DFT results

Formula, Space group, System, Theory, Remark, Binding energy of the lowest direct exciton [eV], Energy of the lowest bright exciton [eV], Refractive index at 589 nm with excitons
Lu2C3N6, R32, +2.25% biaxial strain in the (10-10) plane, HSE06+BSE, doubtful, 0.850, 4.004, 2.119